{"compound": "purple plague (AuAl2)", "space_group": "Fm-3m", "system": "Zn substituting for Al, 1 in 16", "method": "rMGGAC", "density of states within about 0.4 eV of the Fermi level [states/eV per atom]": 0.293}
{"compound": "Sn3Ge3Si5C", "space_group": "Cm", "method": "MS-PBEl", "density of states within about 0.4 eV of the Fermi level [states/eV per atom]": 0.087}
{"compound": "Sc4BiSe3", "space_group": "Pmmm", "system": "neutral Bi-on-Sc antisite (site 3 of 3), 32-atom cell", "method": "DFT-PBEsol", "density of states within about 0.4 eV of the Fermi level [states/eV per atom]": 0.556}
{"compound": "Al2Hf2Si2C5", "space_group": "R3m", "system": "neutral Al-on-Hf antisite (6-fold site), 44-atom cell", "method": "hybrid DFT (HSE06)", "density of states within about 0.4 eV of the Fermi level [states/eV per atom]": 0.095}
{"compound": "ZnAu2Mg4", "space_group": "R-3m", "system": "Zn-site Al, 1 in 7", "method": "hybrid DFT (HSE06)", "density of states within about 0.4 eV of the Fermi level [states/eV per atom]": 0.251}
{"compound": "AlHf4C2Se", "space_group": "P-6m2", "system": "Se-site S, 1 in 4", "method": "DFT (r2SCAN)", "density of states within about 0.4 eV of the Fermi level [states/eV per atom]": 0.229}
{"compound": "BiSnCa2O6", "space_group": "R3", "method": "hybrid DFT (HSE06)", "density of states within about 0.4 eV of the Fermi level [states/eV per atom]": 0.179}
{"compound": "GaCuTa4", "space_group": "I422", "system": "Cu-site Ni, 1 in 4", "method": "r2SCAN+rVV10", "density of states within about 0.4 eV of the Fermi level [states/eV per atom]": 0.684}
{"compound": "hexagonal GaTe", "space_group": "P63/mmc", "system": "Bi substituting for Ga, 1 in 16", "method": "SG4", "density of states within about 0.4 eV of the Fermi level [states/eV per atom]": 0.060}
{"compound": "Zn2Pd8Se", "space_group": "P4/mmm", "system": "Se-site P, 1 in 4", "method": "r2SCAN+SOC", "density of states within about 0.4 eV of the Fermi level [states/eV per atom]": 0.626}
{"compound": "TiNbSi", "space_group": "P31m", "system": "W substituting for Ti, 1 in 9", "method": "DFT-PBEsol", "density of states within about 0.4 eV of the Fermi level [states/eV per atom]": 0.792}
{"compound": "Zn4AgCa2Ge3", "space_group": "P-4m2", "system": "neutral vacancy on the Ge sublattice (4-fold site), 30-atom cell", "method": "DFT-PBEsol", "remark": "doubtful: the cell's symmetry or starting geometry may have kept it from a lower structure", "density of states within about 0.4 eV of the Fermi level [states/eV per atom]": 0.354}